Formula & Symmetry & System & Method & EA [eV] \\
\hline
rubidium titanium chloride Rb$_3$Ti$_2$Cl$_9$ & Cmc2$_1$ & (021) slab, terminated by Cl over Rb, from the bulk band edges & r²SCAN+U+rVV10 & 3.51 \\
In4GeSb2Te & I-42m & (101) surface, ending in half a plane of Te over In, from the bulk band edges & HSE06 hybrid DFT & 4.67 \\
C$_4$H$_8$CuN$_4$O$_8$ & C2/c & (110) slab, terminated by O over H, from the bulk band edges & r²SCAN+rVV10 & 5.28 \\
orthorhombic distrontium silicide & - & (101) slab, terminated by SrSi over Sr, from the bulk band edges & HSE06 hybrid DFT & 2.20 \\